Task: estimate the r²SCAN+SOC result for In incorporated on the Sn sublattice in Pt7Sn (Fm-3m) (on 1 of 4 sublattice sites).
Answer: electronic DOS in a window of about ±0.4 eV centered on the Fermi energy 0.926 states/eV per atom